First-principles data

At the PBEsol level, interfacial Zn in the Cu(111)/SiO$_{2}$(0001) coincidence interface (crystalline SiO$_{2}$, α-quartz structure, O-terminated) (solute coverage 1 atom per 0.66 nm², 4:1 coincidence cell, 0° rotation, SiO$_{2}$ strained 2.8% and 2.8%) (remark: not checked against measurements; an idealized interface, with no sites tried inside the SiO2) shows a ΔE$_{seg}$ for the most stable segregation site, bulk Cu substitutional reference (negative = attractive) of -0.45 eV. At the r2SCAN level, Ar at the fcc Cu Σ5 (310)[001] symmetric tilt GB (substitutional at the most open Cu site, one solute per 0.81 nm²) (remark: this method missed its lab check) shows a solute binding energy relative to a substitutional site in bulk Cu, negative if bound of -1.70 eV. According to PBEsol, Hf at the coincidence interface of Cu(111) with Ta-terminated WC-type TaN(0001) (one solute atom per 0.66 nm², matched at 4:3 surface cells, rotated by 30°, TaN strained by -0.6% and -0.6%) (remark: not checked against measurements; an idealized interface, with no sites tried inside the TaN) has a ΔE$_{seg}$ for the most stable segregation site, bulk Cu substitutional reference (negative = attractive) of -0.09 eV. At the r2SCAN level, calcium at the coincidence-lattice interface of copper (111) with the (0001) face of β-phase Si$_{3}$N$_{4}$ (solute coverage 1 atom per 0.50 nm², 9:1 coincidence cell, 0° rotation, Si$_{3}$N$_{4}$ strained -0.3% and -0.3%) (remark: not checked against measurements; an idealized interface, with no sites tried inside the Si3N4) shows a ΔE$_{seg}$ for the most stable segregation site, bulk Cu substitutional reference (negative = attractive) of -2.33 eV. According to PBEsol, Ta at the coincidence interface of Cu(111) with Ta-terminated trigonal Ta2N(0001) (solute coverage 1 atom per 0.72 nm², 13:9 coincidence cell, 13.9° rotation, Ta$_{2}$N strained -1.2% and -1.2%) (remark: not checked against measurements; an idealized interface, with no sites tried inside the Ta2N) has a ΔE$_{seg}$ for the most stable segregation site, bulk Cu substitutional reference (negative = attractive) of -0.60 eV. According to rev-vdW-DF2, Ti at the coincidence interface of Cu(111) with two sheets of 2H-MoS2 (one solute atom per 1.04 nm², matched at 19:12 surface cells, rotated by 6.6°, MoS2 strained by -0.2% and -0.2%) (remark: not checked against measurements; an idealized interface, with no sites tried inside the MoS2) has a ΔE$_{seg}$ for the most stable segregation site, bulk Cu substitutional reference (negative = attractive) of -0.49 eV. According to RPBE, P at the Cu/TiN coincidence phase boundary with (111) planes facing each other and Ti-terminated TiN (solute coverage 1 atom per 0.66 nm², 4:3 coincidence cell, 30° rotation, TiN strained -2.4% and -2.4%) (remark: not checked against measurements; an idealized interface, with no sites tried inside the TiN) has a ΔE$_{seg}$ for the most stable segregation site, bulk Cu substitutional reference (negative = attractive) of -0.86 eV. According to PBEsol, zinc segregated at the Cu(111)∥Al-terminated wz-AlN(0001) coincidence interface (solute coverage 1 atom per 0.72 nm², 13:9 coincidence cell, 13.9° rotation, AlN strained -2.2% and -2.2%) (remark: not checked against measurements; an idealized interface, with no sites tried inside the AlN) has a ΔE$_{seg}$ for the most stable segregation site, bulk Cu substitutional reference (negative = attractive) of -0.01 eV. At the PBEsol level, Mo at the Cu(111)‖3C-SiC(111) coincidence interface, SiC being Si-terminated (solute coverage 1 atom per 0.72 nm², 13:9 coincidence cell, 13.9° rotation, SiC strained -1.4% and -1.4%) (remark: not checked against measurements; an idealized interface, with no sites tried inside the SiC) shows a ΔE$_{seg}$ for the most stable segregation site, bulk Cu substitutional reference (negative = attractive) of -1.26 eV. According to r2SCAN+rVV10, Zn at the coherent Cu(111)/bilayer h-BN interface (solute coverage 1 atom per 0.66 nm², 1:1 coincidence cell, 0° rotation, BN strained 0.7% and 0.7%) (remark: not checked against measurements; an idealized interface, with no sites tried inside the BN) has a ΔE$_{seg}$ for the most stable segregation site, bulk Cu substitutional reference (negative = attractive) of -0.19 eV.